Nb on W's site beside C on Se's site in free-standing monolayer 2H-WSe2
functional: HSE
remark: not checked against measurements
binding energy of the complex (neutral defects, positive means attraction): 0.00 eV